First-principles data

Crystal	Space group	Functional	Result
monoclinic Mg2BrCl3	Cm	r2SCAN	calculated band gap 5.76 eV
beta-trigermanium tetranitride	-	r²SCAN+D3(BJ)	volume 12.2 Å³ per atom